First-principles data

At the DFT (LDA) level, WTi₃O₈ in Immm, no. 71 shows a mean density of states in a window of roughly ±0.4 eV centred on E_F of 0.543 states/eV per atom and a largest atomic spin magnetic moment of 0.000 μ_B.
At the MACE-MPA-0 (machine-learned potential) level, a neutral Mo-on-Zr antisite in Ti₂ZrMoC₄ in R3m, no. 160 (32-atom host supercell, chemical potentials taken from the elemental phases) shows an E_f of 1.58 eV.
According to DFT-HSE06, Ta at the Nb position (site 3 of 5) in Nb₁₄VSn in P4/mmm, no. 123 (1 of 28 replaced) (remark: doubtful: it includes the strain energy of another functional's geometry) has a substitution energy of 0.06 eV.
According to SevenNet-l3i5 (machine-learned potential), a neutral vacancy on the Mo sublattice in TiMoAlN in P-3m1, no. 164 (32-atom host supercell, chemical potentials taken from the elemental phases) has an E_f of 0.77 eV.
At the vdW-DF3-opt2 level, a Zr₂CoGa(010) slab in P2₁/m, no. 11 (3.7 Å thick film) shows a work function of 4.14 eV.
According to DFT-r2SCAN, a Ti₅AlSb₂(101) slab in I4/mcm, no. 140 (11.5 Å thick film) has a work function of 3.86 eV.
According to OFR2, a neutral vacancy on the Hf sublattice (site 3 of 3) in Hf₅Te₈ in C2/m, no. 12 (26 atoms/cell) has a mean density of states in a window of roughly ±0.4 eV centred on E_F of 0.369 states/eV per atom.
According to r2SCAN+rVV10, Ta at the Y position in β-yttrium disilicate (1 of 6 replaced) has a theoretical largest energy gap near the Fermi level of 4.152 eV and a theoretical HOMO-LUMO gap of 0.636 eV.
According to DFT (LDA), the (101) surface of Mg2TiAu3 in P4/mmm (9.1 Å film) has a work function of 3.71 eV.
At the vdW-DF3-opt2 level, a thin (100)-oriented layer of W₂RuNi (film thickness ca. 8 Å, Miller indices {110} in the underlying tetragonal lattice, Rh substitution at the outermost Ni positions) shows a work function of 4.99 eV.
Experimentally, Fe3Pt (Cu3Au type, Pm-3m) has an ordered moment of 2.7 μB (for Fe, 4.2 K, atomically ordered). At the DFT-r2SCAN level, Fe₃Pt in R-3m, no. 166 shows a mean density of states in a window of roughly ±0.2 eV centred on E_F of 0.519 states/eV per atom, a mean Fermi velocity ⟨v_F⟩ of 5.353 10⁵ m/s, a spin polarisation in the vicinity of the Fermi level of -48.47 % and a largest atomic spin magnetic moment of 2.939 μ_B.
According to OFR2, Si at the O position in barium tungstate (BaWO₄) in C2/c, no. 15 (1 of 16 replaced) (remark: doubtful: the cells may differ in a second way, such as a distortion that only some of them made, so their differences needn't come from the stated change) has a net spin magnetisation per cell of 2 μ_B and a largest atomic spin magnetic moment of 0.424 μ_B.
At the DFT-r2SCAN level, a Zr₃GeO(100) slab in Cmcm, no. 63 (3.5 Å thick film) shows an E_surf of 1.73 J/m².
According to DFT-r2SCAN, Au substituting for Mg in Mg6SnO8 in Fm-3m (1 in 24) has a net spin magnetisation per cell of 1 μ_B and a largest atomic spin magnetic moment of 0.519 μ_B.
At the TASK level, a PbSn₂S₃(11-20) slab in P-3m1, no. 164 (4.1 Å thick film) shows a theoretical energy band gap of 2.42 eV.
At the DFT-PBEsol level, the (010) surface of Cd2ZnSeTe2 in Cm (8.8 Å film) shows an E_surf of 0.30 J/m².